Formula  Symmetry  System  Method  Remark  Result
Zr₂S₃(010) slab  C2/m  16.1 Å film  r2SCAN+SOC  -  work function 4.10 eV
TlTaF6  R-3m  (11-20) surface, 11.6 Å film  HSE06 hybrid DFT  -  computed band gap 6.20 eV
Co₂AsO₄Cl  P2₁/m  -  LDA+U  -  largest spin moment on one atom 2.696 μB
Ti₂VMo₂  -  (0001) film, about 14 Å thick (on the ordered crystal's own axes)  rMS-RPBEl  -  work function 3.38 eV
Ca₃WN₃(0001) slab  P6₃/m  12.5 Å film  HSE06 hybrid DFT  -  computed band gap 0.00 eV
Ti₂C  I4₁/amd  Sn replacing Ti (Sn(Ti)), 1 in 16  HSE06 hybrid DFT  -  substitution energy 2.79 eV
LaAu₂GaSn(100) slab  P4/nmm  6.8 Å film  r2SCAN+SOC  -  surface energy 1.03 J/m²
ZrTi₃N₂(010) slab  Amm2  13.9 Å film  r2SCAN meta-GGA  -  surface energy 2.25 J/m²
BeZnS₂  Pmc2₁  -  PET-OMAD-S (machine-learned potential)  -  volume 16.6 Å³ per atom
Ba₂IrO₄  I4/mmm  -  HSE06 hybrid DFT  -  density of states within about 0.2 eV of the Fermi level 0.410 states/eV per atom
InGa₃P₂Sb₂  P-4m2  B replacing Ga (B(Ga)) (next to 4 Sb), 1 in 12  PBE0-1/3  -  computed widest gap near the Fermi level 1.963 eV; computed gap between filled and empty levels 1.963 eV
trirutile Ta₂VO₆  -  -  Hartree-Fock  not the ground state  computed widest gap near the Fermi level 10.94 eV; computed gap between filled and empty levels 10.94 eV
Ta₁₂RhAuSb₂  Pmm2  -  LAK  doubtful: it includes the strain energy of another functional's geometry  energy of mixing from Ta6RhSb and Ta6AuSb in the P-4m2 structure -4.184 meV/atom
Rh₆B₂Sn₃Bi₂  P-62m  Fe replacing Rh (Fe(Rh)), 1 in 12  DFT (PBEsol)  -  substitution energy 0.97 eV
Sc₄Rh₂Ga  R-3m  -  optB86b-vdW  -  density of states within about 0.4 eV of the Fermi level 0.660 states/eV per atom
CsRbH2Cl4  I422  (100) surface, 3.6 Å film  HSE06 hybrid DFT  -  computed band gap 6.41 eV